First-principles data

According to rVV10, Sn₄S₅Te₃ [P3m1] has a bulk modulus of 33 GPa.

At the HSE06 level, AlGa₃AsSb₃ [P3m1] shows a density of states within about 0.2 eV of the Fermi level of 0.018 states/eV per atom, a shear modulus (Hill average) of 35.32 GPa, a Young's modulus (Hill average) of 87.82 GPa, an elastic constant C11 of 107.1 GPa, an elastic constant C12 of 35.59 GPa and an elastic constant C13 of 24.89 GPa.